Computed values

Calculations on the (11-20) facet of rhombohedral SrNiAl2 (R3m) (6.3 Å thick film) with vdW-DF3-opt1 yield a work function φ of 3.4 eV.